Compound & Space group & System & Functional & Remark & Result \\
\hline
PtCu2Al & P4/mmm & - & MACE-MPA-0 (machine-learned potential) & - & lowest optical phonon at the zone centre (negative if imaginary) 111.3 cm⁻¹ \\
Ge$_3$CO$_8$ & #1 & lattice parameters set to Si$_3$CO$_8$ values & DFT-r2SCAN & - & lowest optical phonon at the zone centre (negative if imaginary) 25.41 cm⁻¹ \\
HgMn$_4$STe$_4$ & #160 & lattice parameters set to Mg$_4$HgSTe$_4$ values & DFT-r2SCAN & - & magnetic moment 2.00 μB/atom \\
AlMo & #129 & - & PET-OMAD-S (machine-learned potential) & without LO-TO splitting & highest zone-center phonon 357 cm-1 \\